{"compound": "Li2NaAsS4", "space_group": "Pmn21", "method": "DFT-HSE06", "calculated band gap E_g [eV]": 3.4}
{"compound": "Pt8Sr2As", "space_group": "Amm2", "method": "DFT-r2SCAN", "calculated band gap E_g [eV]": 0.0}
{"compound": "Bi2AuRhBa", "space_group": "P21/m", "method": "r²SCAN+rVV10", "calculated band gap E_g [eV]": 0.0}
{"compound": "NaCr(SO4)2", "space_group": "P-3", "method": "DFT-HSE06", "calculated band gap E_g [eV]": 5.0}
{"compound": "PtPbBr6", "space_group": "C2/c", "method": "DFT-HSE06", "calculated band gap E_g [eV]": 2.5}
{"compound": "OsHgBr6", "space_group": "C2/c", "method": "r²SCAN+rVV10", "calculated band gap E_g [eV]": 0.9}
{"compound": "CaCuCmO3Cl", "space_group": "P4/nmm", "method": "DFT-HSE06", "calculated band gap E_g [eV]": 2.5}
{"compound": "Ce2NaSe4", "space_group": "I-42d", "method": "DFT-HSE06", "calculated band gap E_g [eV]": 0.0}
{"compound": "C28H16Cu2FeN12", "space_group": "P-1", "method": "r²SCAN+rVV10", "calculated band gap E_g [eV]": 1.5}
{"compound": "Fe6BP2", "space_group": "P-62m", "method": "DFT-r2SCAN", "calculated band gap E_g [eV]": 0.0}
{"compound": "UBr2Cl", "space_group": "Cmcm", "method": "r²SCAN+rVV10", "calculated band gap E_g [eV]": 0.6}
{"compound": "C7H12NO5P", "space_group": "P-1", "method": "DFT-HSE06", "calculated band gap E_g [eV]": 5.0}